First-principles data

HSE06-D3(BJ)//r2SCAN+rVV10 run on NiF2(110), reaction Ni(py)2* + 2 F* → Ni vacancy + NiF2(py)2(g) (py = pyridine) at a top Ni atom (originally bonded to 5 F), 1.20 nm² cell (remark: not checked against measurements; a state may be metastable; a structure isn't fully relaxed; another spin state is close in energy) finished: desorption energy of the etch product = 4.85 eV